With DFT-PBE, we obtain for a (110) film of Mo (about 9 Å thick) an electron work function of 4.6 eV.
Calculations on monoclinic Zn6WTeN8 [No. 6] with PET-OMat-S (machine-learned potential) yield a mean atomic volume of 13 Å³ per atom.
With rev-vdW-DF2, we obtain for orthorhombic tin selenide [No. 62] a calculated VBM–CBM gap of 0.6 eV. In the lab, it shows a band gap of 0.9 eV (orthorhombic).
Calculations on Zr2CSn MAX phase with DFT-PBE (remark: doubtful: it includes the strain energy of another functional's geometry) yield a formation energy per atom of -0.8 eV/atom.
With DFT-PBEsol, we obtain for germanium replacing indium (next to 1 As and 3 P) in monoclinic In2B2AsP3 [No. 6] (1 out of 8) an a-axis lattice constant of 6.382 Å, a b of 3.643 Å, a c-axis length of 6.608 Å, a ⟨dNN⟩ (dopant site, 4-fold coordination) of 2.337 Å and a volume change per atom of -1.631 %.
Calculations on trigonal WMoSe2S2 [No. 156] with MACE-MPA-0+D3(BJ) (machine-learned potential) yield a Hill shear modulus of 36.22 GPa, a Hill Young's modulus EH of 89.96 GPa, a WMoSe4–WMoS4 mixing energy (P-6m2 endmembers as reference) of 13.88 meV per atom and a ν_VRH of 0.242.
With RPBE, we obtain for tetragonal CoNiAl2 [No. 123] (remark: doubtful: it includes the strain energy of another functional's geometry) a formation energy per atom of -0.6 eV/atom.
Calculations on tin replacing germanium in Ti3C2Ge MAX phase (16.7% Sn doping) with DFT-PBE yield a density of states within about 0.4 eV of the Fermi energy of 0.306 states/eV per atom.
With DFT-PBEsol, we obtain for a (010)-oriented orthorhombic BGaAlP3 surface [No. 44] (7.2 Å thin film) an IP of 5.0 eV.
With DFT-PBEsol, we obtain for arsenic replacing sulfur (4-fold site) in orthorhombic TlGaTi2S6 [No. 25] (8.33% As doping) a ⟨dNN⟩ (dopant site, 4-fold coordination) of 2.433 Å and a volume change per atom of -11.12 %.
With DFT-HSE06, we obtain for a (010)-oriented orthorhombic GeSc2SeTe3 surface [No. 44] (14.5 Å thin film) a calculated VBM–CBM gap of 0.9 eV.
With DFT (LDA), we obtain for the (110) face of cubic HfSiO4 (hafnium silicate) [No. 216] (5.9 Å thin film) (remark: doubtful: it includes the strain energy of another functional's geometry) a specific surface energy of 0.6 J m-2.